DFT results

amino-functionalized HfO<sub>2</sub>(001) (monoclinic phase, μ-NH<sub>2</sub> coverage 3.8/nm², μ-OH coverage 3.8/nm²), HfCl4 adsorbed on a full inhibitor layer of aniline (bound by aniline + NH2* → C6H6N* + NH3; 3.8 per nm²), cell footprint 1.06 nm² by transition-state theory on HSE06-D3(BJ)//r²SCAN+rVV10 (remark: not checked against measurements; the slab has a lower form; with estimated vibrations) => molecular desorption activation energy from the local Arrhenius slope at 250 °C 0.89 eV, log10 of the rate coefficient for molecular desorption in s⁻¹ at 150 °C 7.1, log10 of the rate coefficient for molecular desorption in s⁻¹ at 250 °C 9.2, log10 of the rate coefficient for molecular desorption in s⁻¹ at 350 °C 10.5
methylated amorphous SiO<sub>2</sub> as a model for SiOCH, with 2.8 Si–CH<sub>3</sub> nm⁻² and 1.4 OH nm⁻², reaction O-H* + Cu(dmap)2 → O-Cu(dmap)* + Hdmap (Cu(dmap)2 = bis(1-dimethylamino-2-propoxo)copper), cell footprint 1.45 nm² by optB88-vdW//r²SCAN+rVV10 (remark: r2SCAN+rVV10 missed its lab check on barriers; one patch of a glass that a learned potential made; the slab may have a lower form) => transition-state energy relative to the adsorbed state 0.42 eV, transition-state level, with the zero of energy at the separated reactants -1.24 eV
clean TiN(100), reaction RuCpEt(CO)2 → C9H9O2Ru* + H* (by C-H scission, with the H going to the surface's N; RuCpEt(CO)2 = dicarbonyl(cyclopentadienyl)(ethyl)ruthenium), cell footprint 1.16 nm² by r²SCAN+rVV10 => d<sub>TS</sub>(H–N) of the bond formed in the reaction 1.31 Å, d<sub>TS</sub>(C–H) of the bond cleaved in the reaction 1.45 Å, lower bound on ν<sub>imag</sub> of the transition state 1332 cm^-1
bare W(110), MoF6 adsorbed on a full inhibitor layer of butylphosphonic acid (bound by BuPO3H2 → PC4H10O3* + ½ H2; 5.4 per nm²), less one molecule per cell,, 1.48 nm² cell by transition-state theory on r²SCAN+rVV10 (remark: not checked against measurements; the reference layer relaxed to a lower form; with estimated vibrations) => molecular desorption activation energy from the local Arrhenius slope at 400 °C 3.74 eV, log10(A<sub>des</sub> / s⁻¹) for molecular desorption at 400 °C 16.6, log10 of the rate coefficient for molecular desorption in s⁻¹ at 250 °C -19.5, log10 of the rate coefficient for molecular desorption in s⁻¹ at 400 °C -11.4, log10 of the rate coefficient for molecular desorption in s⁻¹ at 550 °C -6.3
bare Ru(0001), tricarbonyl(trimethylenemethane)ruthenium adsorbed on a full inhibitor layer of acetone (bound by acetone → C3H5O* + ½ H2; 4.4 per nm²), 1.57 nm² cell by rev-vdW-DF2//r²SCAN+rVV10 (remark: not checked against measurements; it binds more strongly between the inhibitors) => adsorption energy of the intact molecule, negative when bound -0.61 eV
clean Cu(100), reaction [C6H6N]* + Hf(NMe2)4 → NMe2* + [C6H6N]Hf(NMe2)3 (Hf(NMe2)4 = tetrakis(dimethylamido)hafnium) at a full inhibitor layer of aniline (bound by aniline → C6H6N* + ½ H2; 3.9 per nm²), 1.01 nm² slab cell, gas phase at 10 Pa by transition-state theory on rev-vdW-DF2//r²SCAN+rVV10 (remark: not checked against measurements; a surface atom is drawn up, over an unknown barrier; an inhibitor lifts off the surface, over an unknown barrier; an unconfirmed saddle; the separated products may be too high; with estimated vibrations) => log10 of net reaction events per site per second at 150 °C, disregarding competing reactions -25.4, log10 of net reaction events per site per second at 250 °C, disregarding competing reactions -20.1, log10 of net reaction events per site per second at 350 °C, disregarding competing reactions -16.8